Calculations on the H3PO4-mediated splitting of the Hf–O bond in the Hf(OSiH3)2(OH)-OSiH3 cluster model of hafnium silicate in aqueous media (plus 3 explicit H2O, etchant conc. 1 M, route beginning with attachment of the incoming group to the metal) with ωB97M-V/SMD//B3LYP-D4 (remark: this method missed its lab check; the change with temperature is unreliable; the metal has fewer neighbors than in many solids, so may react far more easily than its film; the metal may hold too few waters; ωB97M-V's barriers on metals are below measured ones; forms with a further bridge, which can be much lower, were left out) yield an activation free energy at 80 °C (largest rise from the reactants or any earlier minimum) of 57.8 kJ mol⁻¹, a log10 of the pseudo-first-order Eyring rate constant per bond in s⁻¹ at 80 °C and 1 mol/L etchant of 4.3, an activation free energy at 160 °C (largest rise from the reactants or any earlier minimum) of 59.1 kJ mol⁻¹ and a log10 of the pseudo-first-order Eyring rate constant per bond in s⁻¹ at 160 °C and 1 mol/L etchant of 5.8. Calculations on the aqueous cleavage of the Si-O bond of Si(OH)2-O in the ring Si(OH)2O(SiH2O)4 (a cluster model of SiO2) by OH⁻ with N(CH3)4⁺ (with 3 extra water molecules treated explicitly, 1 mol L⁻¹ preassembled etchant, via an associative pathway) with ωB97M-V/SMD//B3LYP-D4 (remark: this method missed its lab check; the change with temperature is unreliable) yield an activation free energy at 80 °C (largest rise from the reactants or any earlier minimum) of 66.6 kJ mol⁻¹ and a log10(k_Eyring/s⁻¹) per bond at 80 °C with 1 mol/L pre-associated etchant of 3.0. Calculations on the aqueous oxidation of the Si-H bond of Si-H at a corner of a ten-atom cage cut from silicon and capped with H, as on a (111) face (a cluster model of silicon) by H2O2 with HF (+3 explicit H2O, [preassociated etchant] = 1 M, one-step oxidation) with ωB97M-V/SMD//B3LYP-D4 (remark: this method missed its lab check; the change with temperature is unreliable) yield an activation free energy at 80 °C (largest rise from the reactants or any earlier minimum) of 154.8 kJ mol⁻¹ and a log10(k_Eyring/s⁻¹) per bond at 80 °C with 1 mol/L pre-associated etchant of -10.0. With ωB97M-V/SMD//B3LYP-D4, we obtain for breaking of the Ge–O bond of cluster Ge(GeH3)(OH)2–OGeH3 (model of the native oxide on germanium) by OH⁻ ions in water (extra explicit waters: 3, etchant: 1 M, mechanism: associative) (remark: this method missed its lab check; the change with temperature is unreliable) an activation free energy at 80 °C (largest rise from the reactants or any earlier minimum) of 45.2 kJ mol⁻¹ and a log10 of the pseudo-first-order Eyring rate constant per bond in s⁻¹ at 80 °C and 1 mol/L etchant of 6.2. With ωB97M-V/SMD//B3LYP-D4, we obtain for Si–H bond rupture in aqueous medium with F⁻ as the etching species (SiGe represented by the cluster SiH(GeH3)(OH)–H) (extra explicit waters: 3, etchant: 1 M, mechanism: associative) (remark: this method missed its lab check; the change with temperature is unreliable; rough, as its top isn't a saddle) an activation free energy at 80 °C (largest rise from the reactants or any earlier minimum) of 93.5 kJ mol⁻¹ and a log10 of the pseudo-first-order Eyring rate constant per bond in s⁻¹ at 80 °C and 1 mol/L etchant of -1.0. With ωB97M-V/SMD//B3LYP-D4, we obtain for Si-C bond oxidation of SiF3-CH2SiH3 (cluster model for SiC or SiCO) by aqueous HO2⁻ (stepwise oxidative pathway, 1 M etchant, 3 added explicit waters) (remark: this method missed its lab check; the change with temperature is unreliable; probably too high, as this functional overestimates saddles with a long O-O bond) a maximum Gibbs energy rise from the reactants or any on- or off-path minimum to a later transition state at 80 °C of 132.8 kJ mol⁻¹ and a log10 of the pseudo-first-order Eyring rate constant per bond in s⁻¹ at 80 °C and 1 mol/L etchant of -6.8. With ωB97M-V/SMD//B3LYP-D4, we obtain for the cleavage of the Ge-H bond of GeH(SiH3)2-H (a cluster model of SiGe) by HF with H3O⁺ in aqueous solution (with 3 extra waters treated explicitly, 1 mol L⁻¹ preassembled etchant, direct pathway involving no adduct) (remark: this method missed its lab check; the change with temperature is unreliable; ωB97M-V's barriers for Ge and SiGe are far above those from measured etch rates) an activation free energy at 80 °C (largest rise from the reactants or any earlier minimum) of 147.1 kJ mol⁻¹ and a log10(k_Eyring/s⁻¹) per bond at 80 °C with 1 mol/L pre-associated etchant of -8.9. With ωB97M-V/SMD//B3LYP-D4, we obtain for the breaking of the silicon–silicon bond in SiF3-Si(SiH3)(GeH3)2 (a molecular model of SiGe) by the HF2⁻ ion in water (extra explicit waters: 3, etchant: 1 M, mechanism: associative) (remark: this method missed its lab check; the change with temperature is unreliable; a lower path may exist) an activation free energy at 80 °C (largest rise from the reactants or any earlier minimum) of 33.2 kJ mol⁻¹ and a log10 of the pseudo-first-order Eyring rate constant per bond in s⁻¹ at 80 °C and 1 mol/L etchant of 8.0. Calculations on Si-C bond breaking by NH2O⁻ in the water-solvated Si(OH)2F-CH3 cluster model of a low-permittivity organosilicate (extra explicit waters: 3, etchant: 1 M, mechanism: associative) with ωB97M-V/SMD//B3LYP-D4 (remark: this method missed its lab check; the change with temperature is unreliable; B3LYP-D4 and ωB97M-V disagree, so the saddle may be misplaced) yield an activation free energy at 80 °C (largest rise from the reactants or any earlier minimum) of 145.0 kJ mol⁻¹ and a log10 of the pseudo-first-order Eyring rate constant per bond in s⁻¹ at 80 °C and 1 mol/L etchant of -8.6. With ωB97M-V/SMD//B3LYP-D4, we obtain for the aqueous-phase attack of H2O on the oxide of SiGe (modeled by the Ge(OH)3-OSiH3 cluster) with rupture of the Ge–O bond (no further explicit waters, etchant at 1 mol/L, direct path with no adduct) (remark: this method missed its lab check; the change with temperature is unreliable) an activation free energy at 80 °C (largest rise from the reactants or any earlier minimum) of 112.9 kJ mol⁻¹, a decadic logarithm of the Eyring–Polanyi rate per bond in s⁻¹ at 80 °C in neat water of -3.8, an activation free energy at 160 °C (largest rise from the reactants or any earlier minimum) of 121.9 kJ mol⁻¹ and a decadic logarithm of the Eyring–Polanyi rate per bond in s⁻¹ at 160 °C in neat water of -1.7. Calculations on the OH⁻-induced splitting of the Ti–O bond in a water-solvated titanium silicate cluster (Ti(OH)3-OSi(OH)3) (explicit solvation by 3 extra waters, 1 molar etchant, hydrolytic mechanism) with ωB97M-V/SMD//B3LYP-D4 (remark: this method missed its lab check; the change with temperature is unreliable; the vibrations don't confirm a saddle; the metal has fewer neighbors than in many solids, so may react far more easily than its film; the metal may hold too few waters; ωB97M-V's barriers on metals are below measured ones; forms with a further bridge, which can be much lower, were left out) yield an activation free energy at 80 °C (largest rise from the reactants or any earlier minimum) of 34.4 kJ mol⁻¹ and a log10 of the pseudo-first-order Eyring rate constant per bond in s⁻¹ at 80 °C and 1 mol/L etchant of 7.8. With ωB97M-V/SMD//B3LYP-D4, we obtain for the combined attack of HF and H3O⁺ on a Hf(OH)F2-OHf(OH)3 cluster representing HfO2 with Hf–O bond rupture in aqueous medium (pathway with the new ligand coordinating to the metal first, 3 additional explicit waters, preformed etchant complex at 1 mol/L) (remark: this method missed its lab check; the change with temperature is unreliable; the metal has fewer neighbors than in many solids, so may react far more easily than its film; the metal may hold too few waters; ωB97M-V's barriers on metals are below measured ones; forms with a further bridge, which can be much lower, were left out) an activation free energy at 80 °C (largest rise from the reactants or any earlier minimum) of 56.9 kJ mol⁻¹ and a log10(k_Eyring/s⁻¹) per bond at 80 °C with 1 mol/L pre-associated etchant of 4.5. With ωB97M-V/SMD//B3LYP-D4, we obtain for the aqueous cleavage of the Si-H bond of SiH3-H by HF2⁻ with NH4⁺ (3 further explicit waters, etchant at 1 mol/L, its parts already together, associative path) (remark: this method missed its lab check; the change with temperature is unreliable) an activation free energy at 80 °C (largest rise from the reactants or any earlier minimum) of 79.4 kJ mol⁻¹ and a log10(k_Eyring/s⁻¹) per bond at 80 °C with 1 mol/L pre-associated etchant of 1.1. With ωB97M-V/SMD//B3LYP-D4, we obtain for Si-H bond cleavage in SiH(SiH3)2-H (Si cluster model) by aqueous F⁻ (without additional explicit water molecules, etchant 1 mol L⁻¹, associative route) (remark: this method missed its lab check; the change with temperature is unreliable; rough, as its top isn't a saddle; with so few waters the barrier may be far off) an activation free energy at 80 °C (largest rise from the reactants or any earlier minimum) of 88.7 kJ mol⁻¹ and a log10 of the pseudo-first-order Eyring rate constant per bond in s⁻¹ at 80 °C and 1 mol/L etchant of -0.2. Calculations on Hf-O bond cleavage in Hf(OH)3-OHf(OH)3 by (COOH)2(aq), with Hf(OH)3-OHf(OH)3 as a model cluster for HfO2 (plus 3 explicit H2O, etchant conc. 1 M, route beginning with attachment of the incoming group to the metal) with ωB97M-V/SMD//B3LYP-D4 (remark: this method missed its lab check; the change with temperature is unreliable; the metal has fewer neighbors than in many solids, so may react far more easily than its film; the metal may hold too few waters; ωB97M-V's barriers on metals are below measured ones; forms with a further bridge, which can be much lower, were left out) yield a maximum Gibbs energy rise from the reactants or any on- or off-path minimum to a later transition state at 80 °C of 54.7 kJ mol⁻¹ and a log10 of the pseudo-first-order Eyring rate constant per bond in s⁻¹ at 80 °C and 1 mol/L etchant of 4.8. Calculations on the aqueous cleavage of the Si-C bond of Si(OH)3-C2H5 (a cluster model of a low-k film, as made or after a plasma) by acid hydrolysis with H3O⁺ (3 additional explicit water molecules, 1 M etchant, dissociative pathway) with ωB97M-V/SMD//B3LYP-D4 (remark: this method missed its lab check; the change with temperature is unreliable; probably too high, as the hydronium must stay beside the bond) yield an activation free energy at 80 °C (largest rise from the reactants or any earlier minimum) of 181.9 kJ mol⁻¹, a log10 of the pseudo-first-order Eyring rate constant per bond in s⁻¹ at 80 °C and 1 mol/L etchant of -14.0, an activation free energy at 160 °C (largest rise from the reactants or any earlier minimum) of 197.5 kJ mol⁻¹ and a log10 of the pseudo-first-order Eyring rate constant per bond in s⁻¹ at 160 °C and 1 mol/L etchant of -10.9. With ωB97M-V/SMD//B3LYP-D4, we obtain for H3PO4 attack on the phosphosilicate glass (PSG) model cluster SiF3-OPO(OH)2 in water with rupture of the Si–O bond (extra explicit waters: 3, etchant: 1 M, mechanism: associative) (remark: this method missed its lab check; the change with temperature is unreliable) a maximum Gibbs energy rise from the reactants or any on- or off-path minimum to a later transition state at 80 °C of 46.7 kJ mol⁻¹, a log10 of the pseudo-first-order Eyring rate constant per bond in s⁻¹ at 80 °C and 1 mol/L etchant of 6.0, a maximum Gibbs energy rise from the reactants or any on- or off-path minimum to a later transition state at 160 °C of 47.1 kJ mol⁻¹ and a log10 of the pseudo-first-order Eyring rate constant per bond in s⁻¹ at 160 °C and 1 mol/L etchant of 7.3. With ωB97M-V/SMD//B3LYP-D4, we obtain for the aqueous cleavage of the Si-Ge bond of SiH(GeH3)2-GeH3 (a cluster model of SiGe) by NH2O⁻ (3 further explicit waters, etchant at 1 mol/L, associative path) (remark: this method missed its lab check; the change with temperature is unreliable; ωB97M-V's barriers for Ge and SiGe are far above those from measured etch rates) an activation free energy at 80 °C (largest rise from the reactants or any earlier minimum) of 70.7 kJ mol⁻¹ and a log10 of the pseudo-first-order Eyring rate constant per bond in s⁻¹ at 80 °C and 1 mol/L etchant of 2.4. Calculations on the aqueous cleavage of the Si-O bond of Si(CH3)2(OH)-OSiH3 (a cluster model of a low-k organosilicate) by HF with H3PO4 (3 further explicit waters, etchant at 1 mol/L, its parts already together, associative path) with ωB97M-V/SMD//B3LYP-D4 (remark: this method missed its lab check; the change with temperature is unreliable) yield an activation free energy at 80 °C (largest rise from the reactants or any earlier minimum) of 85.4 kJ mol⁻¹, a log10(k_Eyring/s⁻¹) per bond at 80 °C with 1 mol/L pre-associated etchant of 0.2, an activation free energy at 160 °C (largest rise from the reactants or any earlier minimum) of 101.7 kJ mol⁻¹ and a log10(k_Eyring/s⁻¹) per bond at 160 °C with 1 mol/L pre-associated etchant of 0.7. Calculations on Si–Ge bond oxidation in SiH(GeH3)(OH)-GeH3 (SiGe model cluster) by aqueous ClO⁻ (extra explicit H2O: 3, etchant: 1 mol/L, mechanism: one-step oxidation) with ωB97M-V/SMD//B3LYP-D4 (remark: this method missed its lab check; the change with temperature is unreliable; only the oxidant's O transfer was searched, and its Cl transfer may be much faster; ωB97M-V's barriers for Ge and SiGe are far above those from measured etch rates) yield an activation free energy at 80 °C (largest rise from the reactants or any earlier minimum) of 50.6 kJ mol⁻¹ and a log10 of the pseudo-first-order Eyring rate constant per bond in s⁻¹ at 80 °C and 1 mol/L etchant of 5.4. With ωB97M-V/SMD//B3LYP-D4, we obtain for F⁻ attack on the Si-N bond of SiF2-NH in the SiF2NH(SiH2NH) ring, a silicon nitride cluster model, in water (extra explicit waters: 3, etchant: 1 M, mechanism: associative) (remark: this method missed its lab check; the change with temperature is unreliable; ωB97M-V's Si-N barriers are far below those from measured etch rates) an activation free energy at 80 °C (largest rise from the reactants or any earlier minimum) of 41.1 kJ mol⁻¹ and a log10 of the pseudo-first-order Eyring rate constant per bond in s⁻¹ at 80 °C and 1 mol/L etchant of 6.8. With ωB97M-V/SMD//B3LYP-D4, we obtain for zirconium–oxygen bond rupture by H2O2 in water, with the oxygen–oxygen bond preserved, for the Zr(OH)3–OSi(OH)3 cluster representing zirconium silicate (plus 3 explicit H2O, etchant conc. 1 M, route beginning with attachment of the incoming group to the metal) (remark: this method missed its lab check; the change with temperature is unreliable; the metal has fewer neighbors than in many solids, so may react far more easily than its film; the metal may hold too few waters; ωB97M-V's barriers on metals are below measured ones; forms with a further bridge, which can be much lower, were left out) an activation free energy at 80 °C (largest rise from the reactants or any earlier minimum) of 58.4 kJ mol⁻¹ and a log10 of the pseudo-first-order Eyring rate constant per bond in s⁻¹ at 80 °C and 1 mol/L etchant of 4.2. Calculations on the oxidation of the Si–Si bond in the silicon cluster model Si(SiH3)2F-SiH3 by ClO⁻ in aqueous solution (stepwise oxidative pathway, 1 M etchant, 3 added explicit waters) with ωB97M-V/SMD//B3LYP-D4 (remark: this method missed its lab check; the change with temperature is unreliable; rough, as its top isn't a saddle; only the oxidant's O transfer was searched, and its Cl transfer may be much faster) yield an activation free energy at 80 °C (largest rise from the reactants or any earlier minimum) of 44.5 kJ mol⁻¹ and a log10 of the pseudo-first-order Eyring rate constant per bond in s⁻¹ at 80 °C and 1 mol/L etchant of 6.3. With ωB97M-V/SMD//B3LYP-D4, we obtain for the aqueous cleavage of the Ga-N bond of GaF2(H2O)-NHGa(OH)2(H2O) (a cluster model of GaN) by HF with H3O⁺ (3 further explicit waters, etchant at 1 mol/L, its parts already together, a path on which the metal first binds the new group) (remark: this method missed its lab check; the change with temperature is unreliable; the metal has fewer neighbors than in many solids, so may react far more easily than its film; the metal may hold too few waters; ωB97M-V's barriers on metals are below measured ones; forms with a further bridge, which can be much lower, were left out) an activation free energy at 80 °C (largest rise from the reactants or any earlier minimum) of 60.4 kJ mol⁻¹ and a log10(k_Eyring/s⁻¹) per bond at 80 °C with 1 mol/L pre-associated etchant of 3.9.